First-principles data

crystal	system	theory	remark	energy above the bulk rutile polymorph (P42/mnm) plus free H2O at 0 K [meV per cation]	energy of the bulk counterpart above bulk rutile (P42/mnm) [meV per cation]
substrate-free film of 6 cation layers cut parallel to (001) from crystalline TiO2 of the α-PbO2 structure type (Pbcn)	4.5 × 5.5 × 4.9 Å cell setting, 2×1 lateral supercell, uptake of 5 H2O per 50 Å² of each surface	one-shot HSE06 on r²SCAN+rVV10 orbitals and geometries	not checked against measurements; these methods wrongly put other TiO2 phases below rutile	-92.1	-8.7